KMgSbTe3 (P21/m)
functional: r2SCAN + spin-orbit coupling
r2SCAN band gap with spin-orbit coupling: 1.12 eV

CsThTe2Br (P21/m)
functional: r2SCAN + spin-orbit coupling
r2SCAN band gap with spin-orbit coupling: 1.83 eV

cubic LiCaIrH₆ (F4̄3m, No. 216)
functional: r2SCAN + spin-orbit coupling
r2SCAN band gap with spin-orbit coupling: 3.60 eV

trigonal Na₂(NH₃)₂B₁₂H₁₂ (P3̄m1, No. 164)
functional: r2SCAN + spin-orbit coupling
r2SCAN band gap with spin-orbit coupling: 5.73 eV

Li3SbS4 (I-42m)
functional: r2SCAN + spin-orbit coupling
r2SCAN band gap with spin-orbit coupling: 2.62 eV

Na3Li3CdCl8 (R-3m)
functional: r2SCAN + spin-orbit coupling
r2SCAN band gap with spin-orbit coupling: 4.87 eV

monoclinic NaNbCl₆ (P2₁/c, No. 14)
functional: r2SCAN + spin-orbit coupling
r2SCAN band gap with spin-orbit coupling: 2.54 eV

monoclinic CaPb₂SnBr₈ (P2/m, No. 10)
functional: r2SCAN + spin-orbit coupling
r2SCAN band gap with spin-orbit coupling: 2.20 eV

hexagonal Sr(OH)Cl (P6₃mc, No. 186)
functional: r2SCAN + spin-orbit coupling
r2SCAN band gap with spin-orbit coupling: 5.69 eV

monoclinic Sr₂InF₇ (P2₁/c, No. 14)
functional: r2SCAN + spin-orbit coupling
r2SCAN band gap with spin-orbit coupling: 6.04 eV

tetragonal BaAg₂F₄ (I4₁/a, No. 88)
functional: r2SCAN + spin-orbit coupling
r2SCAN band gap with spin-orbit coupling: 2.03 eV

orthorhombic ZnBr₂·2H₂O (Immm, No. 71)
functional: r2SCAN + spin-orbit coupling
r2SCAN band gap with spin-orbit coupling: 4.19 eV